According to DFT (PBE), cubic KNaVF$_6$ in F-43m (+2% biaxial strain in the (001) plane) has a N(E) within ~0.2 eV of E$_F$ of 0.791 states/eV per atom, an electron spin polarization in an energy window around E$_F$ of 100 % and a max. atomic spin moment m$_s$ of 0.957 μ_B.
At the DFT (PBEsol) level, cubic Li$_2$AuSn in F-43m (+2.4% biaxial strain in the (111) plane, other dimensions held) shows a N(E) within ~0.2 eV of E$_F$ of 0.261 states/eV per atom, a mean Fermi speed of 10.21 10⁵ m/s, an E(ε) − E(0) of 8.781 meV/atom and an avg. in-plane stress (+ = tension) of 3.577 GPa.